Computed values

According to r2SCAN, Y5CS5 (100) in C2/m (d_slab = 17.2 Å) has an E_surf of 1.38 J/m². At the PBEsol level, the (11-20) surface of W2Al in P-3m1 (8.9 Å film) shows an E_surf of 2.71 J/m². According to HSE06, the (100) surface of Ti5AlSn2 in I4/mcm (10.5 Å film) (remark: doubtful: it includes the strain energy of another functional's geometry) has an E_surf of 1.88 J/m². According to PET-MAD-S 1.6 (machine-learned potential), the (010) surface of Y4AlCl5 in C2/m (7.5 Å film) has an E_surf of 0.82 J/m². According to SOGGA, Hf6Si2P (10-10) in P-62m (d_slab = 6.2 Å) (remark: doubtful: it includes the strain energy of another functional's geometry) has an E_surf of 2.56 J/m². According to HSE06, In2NAs (110) in Pmc2_1 (d_slab = 10.1 Å) (remark: doubtful: it includes the strain energy of another functional's geometry) has an E_surf of 0.50 J/m². At the vdW-DF3-opt1 level, the (100) surface of TaCu in P4/nmm (11.1 Å film) (remark: doubtful: it includes the strain energy of another functional's geometry) shows an E_surf of 2.55 J/m². At the PBEsol level, Ga2PdRu (110) in P4/mmm (d_slab = 8.6 Å) shows an E_surf of 1.51 J/m². According to r2SCAN+D3(BJ)-ATM, IrLaSbO (100) in P4/nmm (d_slab = 8.4 Å) has an E_surf of 1.21 J/m². At the HSE06 level, CuCo (11-20) in R-3m (d_slab = 6.2 Å) (remark: doubtful: it includes the strain energy of another functional's geometry) shows an E_surf of 1.52 J/m². According to HSE06, Lu2O3 (10-11) in R-3c (d_slab = 9.2 Å) has an E_surf of 1.83 J/m². At the PET-OMat-S (machine-learned potential) level, the (10-10) surface of Sc4Rh2CoPd in R-3m (6.5 Å film) shows an E_surf of 1.54 J/m². According to r2SCAN, Ag4LaBa3 (110) in P4/mmm (d_slab = 11.1 Å) has an E_surf of 0.52 J/m². At the AM05 level, the (11-20) surface of La2CuZnSi2 in P-6m2 (6.2 Å film) (remark: doubtful: it includes the strain energy of another functional's geometry) shows an E_surf of 1.51 J/m². According to r2SCAN, ZnLi4N2 (11-20) in R-3m (d_slab = 5.4 Å) has an E_surf of 0.93 J/m². According to HISS, Sn2Au2Pd (001) in C2/c (d_slab = 13.1 Å) (remark: doubtful: it includes the strain energy of another functional's geometry) has an E_surf of 0.86 J/m². At the r2SCAN level, GaAgOS (001) in P2_1/c (d_slab = 14.6 Å) (remark: doubtful: it includes the strain energy of another functional's geometry) shows an E_surf of 0.52 J/m². According to N12-SX, AlCaSiN3 (100) in P2_1 (d_slab = 4.9 Å) (remark: doubtful: it includes the strain energy of another functional's geometry) has an E_surf of 1.54 J/m². According to PBEsol, the (100) surface of HfNi2Si2 in P4/nmm (5.5 Å film) has an E_surf of 2.31 J/m². At the PET-OMat-S (machine-learned potential) level, the (100) surface of Zr2Ni2Sn in P42/mnm (7.0 Å film) shows an E_surf of 1.65 J/m². According to HSE06, Ag2GeSTe2 (100) in Cmc2_1 (d_slab = 6.5 Å) has an E_surf of 0.09 J/m². At the PBEsol level, Pt3Te2 (0001) in R32 (d_slab = 10.6 Å) shows an E_surf of 1.03 J/m². At the HSE06 level, the (001) surface of HfNbSn in I4/mmm (7.6 Å film) (remark: doubtful: it includes the strain energy of another functional's geometry) shows an E_surf of 1.22 J/m². According to HISS, Sc3Sb2S (11-20) in P-3m1 (d_slab = 5.9 Å) (remark: doubtful: it includes the strain energy of another functional's geometry) has an E_surf of 1.06 J/m². At the PBEsol level, the (100) surface of CaAg2Zn2 in I4/mmm (4.1 Å film) shows an E_surf of 0.88 J/m². At the MACE-MPA-0 (machine-learned potential) level, Zn3NiRh2 (10-10) in P-3m1 (d_slab = 7.2 Å) shows an E_surf of 1.68 J/m². At the PET-OMat-S (machine-learned potential) level, the (110) surface of MgHfZrZn in P4mm (6.5 Å film) shows an E_surf of 1.36 J/m². At the r2SCAN level, MAX-phase GaTi2N (10-10) (d_slab = 12.9 Å) shows an E_surf of 2.70 J/m². At the HSE06 level, AgV4S8 (001) in I-4m2 (d_slab = 14.4 Å) (remark: doubtful: it includes the strain energy of another functional's geometry) shows an E_surf of -1.15 J/m². According to r2SCAN+SOC, Au2Ni4Si7 (001) in C2/m (d_slab = 7.5 Å) (remark: doubtful: it includes the strain energy of another functional's geometry) has an E_surf of 1.95 J/m². At the r2SCAN level, SnZr2 (100) in I4/mmm (d_slab = 9.3 Å) shows an E_surf of 1.89 J/m². According to HSE06, ZnRu2Cr (110) in P4/mmm (d_slab = 4.1 Å) (remark: doubtful: it includes the strain energy of another functional's geometry) has an E_surf of 2.47 J/m².